First-principles data

solid Ba2(C9H10BN6)4 (C9H10BN6 has SMILES c1cnn([BH-](n2cccn2)n2cccn2)c1), type: molecular crystal, space group: C2/c, Z (primitive): 2, model: ordered (actual crystal disordered)
functional: rev-vdW-DF2
mean Ba-N bond length: 2.937 Å
mean Ba-C bond length: 3.182 Å
shortest intermolecular N-H contact: 2.47 Å
shortest intermolecular C-H contact: 2.68 Å
shortest intermolecular H-H contact: 2.14 Å